Formula & Symmetry & Case & Method & Remark & Result \\
\hline
Cu2O(100) model of the Cu native oxide, with 5.6 bridging OH sites per nm² & - & reaction O-H* + Hf(NMe2)4 → O-Hf(NMe2)3* + HNMe2 (Hf(NMe2)4 = tetrakis(dimethylamido)hafnium) at a full inhibitor layer of aniline (bound by aniline + OH* → C6H6N* + H2O; 4.2 per nm²), 1.43 nm² periodic slab, gas held at 10 Pa & transition-state theory on optB88-vdW//r²SCAN+rVV10 & not checked against measurements; from a constrained structure, not a true saddle; the final products' energy is unknown; with estimated vibrations & log10 of the site-normalized net reaction rate in s⁻¹ at 150 °C, with competing channels neglected -51.8; log10 of the site-normalized net reaction rate in s⁻¹ at 250 °C, with competing channels neglected -43.0; log10 of the site-normalized net reaction rate in s⁻¹ at 350 °C, with competing channels neglected -36.9 \\
polar orthorhombic (Pca21) Hf0.5Zr0.5O2 with Gd on 3.12% of the cation sites and F on 1.56% of the anion sites & - & σ = 0, Zr16Hf15GdO63F SQS (one configuration), monodomain, direction 1 = longest axis, direction 3 = +P defined from the fluorite structure & DFT-LDA & not checked against measurements & elastic constant C44 89 GPa; elastic constant C55 94 GPa; elastic constant C66 132 GPa \\
ZnInGaO4 & R3m & Ge_Ga, ordered structure, +1 charge state, defect concentration 1×10²⁰ cm⁻³, electron-phonon scattering neglected & r²SCAN + T-matrix and Boltzmann transport & this method missed its lab check on dopants that give free carriers; the defect's scattering is probably a little low; the real, disordered material conducts heat much less well & 300 K lattice thermal conductivity k⊥c 26.7 W/mK; lattice thermal conductivity along the c axis at room temperature 19.4 W/mK \\
amorphous ternary oxide containing gallium and zinc in a mole ratio of 5 to 1 & - & Ga atom (with a share of the trapped electrons; neighbours O at 1.90, 1.90 and 1.96 Å; H at 1.86 Å; nearest metal Ga at 2.43 Å; 1.58 Å from the defect) at an O vacancy holding one H (charge -1; as H on metal; the missing O was bonded to 3 Ga; nearest metals Ga at 1.6 Å, Ga at 1.8 Å, Ga at 2.1 Å, Ga at 3.4 Å and Ga at 3.4 Å) & HSE06 ΔSCF on r²SCAN geometries & not checked against measurements; a learned potential made the glass; metals trap two of the electrons, and in HSE06 such forms are almost never as stable as charge +1; without the cell's charged background, about 0.2 eV higher per unit of positive charge & ΔEB(Ga 2p) with respect to the pristine-film Ga average -0.32 eV \\
[Al(C2H3O2)(H2O)5]2+ in water & - & octahedral, singlet, ligand bound by 1 carboxyl O; ligand, in any protonation state: acetate & ωB97M-V/SMD//B3LYP-D4 with no outer waters & - & HOMO level -10.864 eV; E(LUMO) (may correspond to a diffuse state) 0.312 eV; implicit-solvent free energy of solvation -943.8 kJ mol⁻¹; dipole moment about the center of mass 13.37 D \\
the reaction Ta(NH2)I3* → Ta(NH2)I2* + I* on N-terminated ε-TaN(10-11) & - & - & rev-vdW-DF2 & this method missed its lab check; further bonds break past the saddle & activation energy from the adsorbed reactant 0.03 eV \\
MoSi2 & I4/mmm & Si on Mo's site at the stacking fault on (110), displacement vector 1/4[1-11] & RPBE on r²SCAN geometries & not checked against measurements; the reference site may not be converged & segregation energy at the site closest to the fault plane (negative = bound) -0.503 eV \\
GeBr4(cr) & - & molecular crystal, space group P21/c, Z = 4 in the primitive cell & rev-vdW-DF2 & - & average Ge-Br bond distance 2.308 Å; minimum intermolecular Br–Ge distance 4.22 Å; shortest intermolecular Br···Br distance 3.85 Å \\
(122) twin boundary of C54-structured TiSi2 & - & lattice parameters ordered a < b < c & PBEsol + Landauer transport & the same calculation in r2SCAN missed its lab check on pure metals' clean boundaries & RA 1.66 fΩ m²; electron reflection coefficient R (mean) 51.1 %; Landauer conductance per unit area 0.3075 ×10¹⁵ S/m² \\
the gas-phase dissociative ionization e⁻ + Ru(dmbd)(CO)2 → Ru(dmbd)(CO)⁺ + CO + 2 e⁻ & - & dmbd: 2,3-dimethylbutadiene & ωB97M-V//ωB97X-D3(BJ) & not checked against measurements; far from the other functionals & thermochemical reaction threshold ΔE(0 K) 8.37 eV \\
4H-SiC substrate with its polar faces covered by nitrided SiO2 & - & O vacancy (charge +2; 3.0 Å into the amorphous SiO2 from the interface at the Si face (0001) of 4H-SiC; nearest its centre are Si at 1.8 Å, O at 2.0 Å and O at 2.1 Å) in a stack & PBEsol on HSE06 geometries & atoms' shifts narrowly missed their lab check; one small model of the interface & defect-induced initial-state ΔEB(O 1s) for one atom at a distance of 3.0 Å from the defect center 1.08 eV; defect-induced initial-state ΔEB(Si 2p) for one atom at a distance of 3.1 Å from the defect center 1.02 eV; defect-induced initial-state ΔEB(O 1s) for one atom at a distance of 3.1 Å from the defect center 0.94 eV; defect-induced initial-state ΔEB(Si 2p) for one atom at a distance of 3.2 Å from the defect center 1.12 eV \\
wurtzite GaN & P63mc & vacancy of Ga next to a vacancy of N, charge +2, spin 1, about Cs symmetry, nucleus: Ga with 4 N at 1.87 to 1.97 Å, 4.67 Å from the atom with the most spin & DD-PBE0 on HSE06 geometries & - & nuclear quadrupole coupling constant (NQCC) of gallium-69 -26.3 MHz; spin-up minus spin-down electron count in the atom's Voronoi cell 0.001 electrons \\